Computed values

Compound, Space group, Case, Method, Remark, Result
TiN (titanium nitride), Fm-3m, "in compression along [100], other stresses relaxed", r2SCAN, -, strain perpendicular to both the compression axis and [010] at 0.8% axial shortening 0.1 %; strain perpendicular to both the compression axis and [010] at 2% axial shortening 0.4 %; strain perpendicular to both the compression axis and [010] at 4% axial shortening 0.8 %; strain perpendicular to both the compression axis and [010] at 6% axial shortening 1.3 %; strain perpendicular to both the compression axis and [010] at 8% axial shortening 1.7 %; strain perpendicular to both the compression axis and [010] at 10% axial shortening 2.3 %
LiTaO3 (lithium tantalate), R3c, "LiNbO3-type structure, in tension along [10-11], other stresses relaxed", r2SCAN, -, lateral strain ε_lat normal to the plane containing the load axis and [-12-10] at 12.5% longitudinal tensile strain -0.6 %
GaAs (gallium arsenide), F-43m, "in compression along [110], other stresses relaxed", r2SCAN, -, [001] lateral strain at a longitudinal compressive strain of 12% 4.6 %; [001] lateral strain at a longitudinal compressive strain of 14% 5.4 %
GaN, P63mc, "wurtzite structure, in tension along [2-1-13], other stresses relaxed", r2SCAN, -, lateral strain ε_lat normal to the plane containing the load axis and [01-10] at 15% longitudinal tensile strain -5.4 %; lateral strain ε_lat normal to the plane containing the load axis and [01-10] at 17.5% longitudinal tensile strain -6.4 %; lateral strain ε_lat normal to the plane containing the load axis and [01-10] at 20% longitudinal tensile strain -7.4 %; lateral strain ε_lat normal to the plane containing the load axis and [01-10] at 21.2% longitudinal tensile strain -7.7 %; lateral strain ε_lat normal to the plane containing the load axis and [01-10] at 22.5% longitudinal tensile strain -5.2 %
BAs (boron arsenide), F-43m, "in tension along [110], other stresses relaxed", r2SCAN, -, transverse strain ε_[001] under an applied tensile strain of 15% -3.6 %; transverse strain ε_[001] under an applied tensile strain of 17.5% -4.4 %; transverse strain ε_[001] under an applied tensile strain of 20% -5.2 %; transverse strain ε_[001] under an applied tensile strain of 22.5% -6.1 %; transverse strain ε_[001] under an applied tensile strain of 25% -7.1 %; transverse strain ε_[001] under an applied tensile strain of 27.5% -8.2 %
Si (silicon), Fd-3m, "in tension along [210], other stresses relaxed", r2SCAN, -, transverse strain ε_[001] under an applied tensile strain of 1% -0.3 %; transverse strain ε_[001] under an applied tensile strain of 2.5% -0.8 %; transverse strain ε_[001] under an applied tensile strain of 5% -1.6 %; transverse strain ε_[001] under an applied tensile strain of 7.5% -2.3 %; transverse strain ε_[001] under an applied tensile strain of 10% -3.2 %; transverse strain ε_[001] under an applied tensile strain of 12.5% -4.2 %
RuAl, Pm-3m, "in tension along [221], other stresses relaxed", r2SCAN, "run without spin, though a magnetic state lies lower at the highest stress; past the first instability in r2SCAN", transverse strain ε_[1-10] under an applied tensile strain of 15% -2.7 %; transverse strain ε_[1-10] under an applied tensile strain of 17.5% -3.3 %; transverse strain ε_[1-10] under an applied tensile strain of 20% -3.9 %; transverse strain ε_[1-10] under an applied tensile strain of 22.5% -4.5 %
Al (aluminum), Fm-3m, "in tension along [110], other stresses relaxed", r2SCAN, -, transverse strain ε_[001] under an applied tensile strain of 15% -6.5 %; transverse strain ε_[001] under an applied tensile strain of 17.5% -7.8 %
CoSi2 (cobalt disilicide), Fm-3m, "fluorite-type structure, under a constant hydrostatic tension of 2 GPa, in tension along [100], other stresses relaxed, stress and strain counted from the hydrostatic state", r2SCAN, "run without spin, though a magnetic state lies lower at the highest stress; past the first instability in r2SCAN", transverse strain ε_[010] under an applied tensile strain of 15% -4.8 %; transverse strain ε_[010] under an applied tensile strain of 17.5% -5.5 %; transverse strain ε_[010] under an applied tensile strain of 20% -6.0 %; transverse strain ε_[010] under an applied tensile strain of 22.5% -6.5 %; transverse strain ε_[010] under an applied tensile strain of 25% -6.9 %; transverse strain ε_[010] under an applied tensile strain of 27.5% -7.3 %
SiC (silicon carbide), P6_3mc, "4H polytype, in compression along [0001], other stresses relaxed", r2SCAN, -, strain perpendicular to both the compression axis and [2-1-10] at 0.8% axial shortening 0.1 %; strain perpendicular to both the compression axis and [2-1-10] at 2% axial shortening 0.2 %; strain perpendicular to both the compression axis and [2-1-10] at 4% axial shortening 0.4 %; strain perpendicular to both the compression axis and [2-1-10] at 6% axial shortening 0.6 %; strain perpendicular to both the compression axis and [2-1-10] at 8% axial shortening 0.9 %; strain perpendicular to both the compression axis and [2-1-10] at 10% axial shortening 1.3 %
InP (indium phosphide), F-43m, "under a constant hydrostatic pressure of 8 GPa, in tension along [100], other stresses relaxed, stress and strain counted from the hydrostatic state", r2SCAN, past the first instability in r2SCAN, lateral strain ε_lat normal to the plane containing the load axis and [010] at 20% longitudinal tensile strain -6.6 %; lateral strain ε_lat normal to the plane containing the load axis and [010] at 22.5% longitudinal tensile strain -7.1 %; lateral strain ε_lat normal to the plane containing the load axis and [010] at 25% longitudinal tensile strain -7.7 %; lateral strain ε_lat normal to the plane containing the load axis and [010] at 27.5% longitudinal tensile strain -8.3 %; lateral strain ε_lat normal to the plane containing the load axis and [010] at 30% longitudinal tensile strain -9.1 %; lateral strain ε_lat normal to the plane containing the load axis and [010] at 32.5% longitudinal tensile strain -10.1 %
C (carbon), Fd-3m, "under a constant hydrostatic pressure of 4 GPa, in tension along [100], other stresses relaxed, stress and strain counted from the hydrostatic state", r2SCAN, -, lateral strain ε_lat normal to the plane containing the load axis and [010] at 15% longitudinal tensile strain -0.4 %; lateral strain ε_lat normal to the plane containing the load axis and [010] at 17.5% longitudinal tensile strain -0.3 %; lateral strain ε_lat normal to the plane containing the load axis and [010] at 20% longitudinal tensile strain 0.0 %; lateral strain ε_lat normal to the plane containing the load axis and [010] at 22.5% longitudinal tensile strain 0.2 %; lateral strain ε_lat normal to the plane containing the load axis and [010] at 25% longitudinal tensile strain 0.5 %; lateral strain ε_lat normal to the plane containing the load axis and [010] at 27.5% longitudinal tensile strain 0.8 %
SiO2, P3121, "α-quartz structure, in tension along [2-1-10], other stresses relaxed", r2SCAN, "past the peak, where the crystal may have given way; past the first instability in r2SCAN", transverse strain ε_[01-10] under an applied tensile strain of 36.9% -3.8 %
AlN (aluminum nitride), P6_3mc, "wurtzite structure, in tension along [10-11], other stresses relaxed", r2SCAN, -, transverse strain ε_[-12-10] under an applied tensile strain of 15% -1.7 %; transverse strain ε_[-12-10] under an applied tensile strain of 17.5% -1.7 %; transverse strain ε_[-12-10] under an applied tensile strain of 20% -1.6 %; transverse strain ε_[-12-10] under an applied tensile strain of 20.6% -1.6 %; transverse strain ε_[-12-10] under an applied tensile strain of 21.2% -1.5 %; transverse strain ε_[-12-10] under an applied tensile strain of 21.9% -1.5 %
BN, F-43m, "in tension along [111], other stresses relaxed", r2SCAN, -, lateral strain ε_lat normal to the plane containing the load axis and [1-10] at 1% longitudinal tensile strain -0.1 %; lateral strain ε_lat normal to the plane containing the load axis and [1-10] at 2.5% longitudinal tensile strain -0.2 %; lateral strain ε_lat normal to the plane containing the load axis and [1-10] at 5% longitudinal tensile strain -0.3 %; lateral strain ε_lat normal to the plane containing the load axis and [1-10] at 7.5% longitudinal tensile strain -0.5 %; lateral strain ε_lat normal to the plane containing the load axis and [1-10] at 8.8% longitudinal tensile strain -0.6 %; lateral strain ε_lat normal to the plane containing the load axis and [1-10] at 9.5% longitudinal tensile strain -0.6 %
NiAl, Pm-3m, "under a constant hydrostatic pressure of 8 GPa, in tension along [100], other stresses relaxed, stress and strain counted from the hydrostatic state", r2SCAN, past the first instability in r2SCAN, lateral strain ε_lat normal to the plane containing the load axis and [010] at 55% longitudinal tensile strain -12.0 %; lateral strain ε_lat normal to the plane containing the load axis and [010] at 57.5% longitudinal tensile strain -12.1 %; lateral strain ε_lat normal to the plane containing the load axis and [010] at 60% longitudinal tensile strain -12.2 %; lateral strain ε_lat normal to the plane containing the load axis and [010] at 62.5% longitudinal tensile strain -12.3 %; lateral strain ε_lat normal to the plane containing the load axis and [010] at 65% longitudinal tensile strain -12.4 %; lateral strain ε_lat normal to the plane containing the load axis and [010] at 67.5% longitudinal tensile strain -12.6 %